Ta at the Σ19 (331)[1-10] symmetric tilt grain boundary in fcc Cu, substituting on the most open Cu site, one solute atom per 1.11 nm² by r2SCAN (remark: this method missed its lab check) => E_seg vs. substitutional solute in bulk Cu (E_seg < 0: segregation favored) -0.30 eV